r2SCAN on HSE06 geometries gives an Au–Sn defect pair (Au_Si–Sn_Si) in Si (charge 0, spin 1/2, about Cs symmetry, nucleus: Si with 3 Si at 2.32 to 2.37 Å and 1 Au at 2.40 Å, with the most spin, mean of 2 alike) (remark: the isotropic part lacks core polarization) a Fermi-contact hyperfine coupling a for silicon-29 of -89.8 MHz and a ²⁹Si anisotropic hyperfine parameter b (with A∥ = a + 2b) of -22.5 MHz. r2SCAN on HSE06 geometries gives a B–Ga defect pair (B_C–Ga_Si) in 4H-SiC (4H polytype, charge -1, spin 1/2, on the hexagonal site of Si and the quasi-cubic site of C, about Cs symmetry, nucleus: Si with 3 C at 1.89 to 1.90 Å and 1 B at 1.91 Å, 1.91 Å from the atom with the most spin) (remark: the isotropic part lacks core polarization) a Fermi-contact hyperfine coupling a for silicon-29 of 20.0 MHz and a ²⁹Si anisotropic hyperfine parameter b (with A∥ = a + 2b) of 0.78 MHz. r2SCAN on HSE06 geometries gives the Mn interstitial (Mn_i) in zinc-blende SiGe (an ordered alloy, charge +2, spin 5/2, about Td symmetry, nucleus: Si with 4 Ge at 2.40 Å, 6.07 Å from the atom with the most spin, mean of 12 alike) (remark: the isotropic part lacks core polarization) a Fermi-contact hyperfine coupling a for silicon-29 of -0.55 MHz and a ²⁹Si anisotropic hyperfine parameter b (with A∥ = a + 2b) of -0.23 MHz. DD-PBE0 on HSE06 geometries predicts that interstitial Rh in beta-Si3N4 (P63/m) (charge +1, spin 1, about S6 symmetry, nucleus: Si with 4 N at 1.71 to 1.76 Å, 2.81 Å from the atom with the most spin, mean of 6 alike) (remark: the isotropic part lacks core polarization) has a Fermi-contact hyperfine coupling a for silicon-29 of 0.67 MHz and a ²⁹Si anisotropic hyperfine parameter b (with A∥ = a + 2b) of -0.56 MHz. DD-PBE0 on HSE06 geometries gives Ni replacing Si (Ni_Si) in Si2N2O (#36) (charge -2, spin 1, about C1 symmetry, nucleus: Si with 1 O at 1.64 Å and 3 N at 1.65 to 1.76 Å, 3.16 Å from the atom with the most spin) (remark: the isotropic part lacks core polarization) a Fermi-contact hyperfine coupling a for silicon-29 of 2.15 MHz and a ²⁹Si anisotropic hyperfine parameter b (with A∥ = a + 2b) of 0.34 MHz. DD-PBE0 on HSE06 geometries gives C on Si's site next to interstitial Li in α-quartz SiO2 (P3221) (charge 0, spin 1/2, about C1 symmetry, nucleus: Si with 4 O at 1.61 to 1.62 Å, 2.92 Å from the atom with the most spin) (remark: the isotropic part lacks core polarization) a Fermi-contact hyperfine coupling a for silicon-29 of -10.1 MHz and a ²⁹Si anisotropic hyperfine parameter b (with A∥ = a + 2b) of -2.06 MHz. DD-PBE0 on HSE06 geometries predicts that an Al–Si defect pair (Al_Zr–Si_Hf) in HfZrO4 (#7) (polar orthorhombic phase, Hf and Zr in alternate (001) planes, charge 0, spin 1/2, about C1 symmetry, nucleus: Si with 6 O at 1.74 to 1.86 Å, part of the defect, 1.79 Å from the atom with the most spin) (remark: a lower, rearranged state exists; the isotropic part lacks core polarization) has a Fermi-contact hyperfine coupling a for silicon-29 of 30.2 MHz and a ²⁹Si anisotropic hyperfine parameter b (with A∥ = a + 2b) of -0.57 MHz. r2SCAN on HSE06 geometries gives interstitial H next to interstitial H in ZrSiO4 (I41/amd) (charge +1, spin 1/2, about C1 symmetry, nucleus: Si with 4 O at 1.60 to 1.69 Å, 3.87 Å from the atom with the most spin) (remark: this charge is never the stable one; the isotropic part lacks core polarization) a Fermi-contact hyperfine coupling a for silicon-29 of -8.10 MHz and a ²⁹Si anisotropic hyperfine parameter b (with A∥ = a + 2b) of -0.38 MHz. HSE06 predicts that a F–La defect pair (F_O–La_Hf) in zircon-type HfSiO4 (charge -1, spin 1/2, about Cs symmetry, nucleus: Si with 3 O at 1.64 to 1.65 Å and 1 F at 1.85 Å, with the most spin) (remark: this charge is never the stable one; the isotropic part lacks core polarization) has a Fermi-contact hyperfine coupling a for silicon-29 of -621 MHz and a ²⁹Si anisotropic hyperfine parameter b (with A∥ = a + 2b) of -39.1 MHz.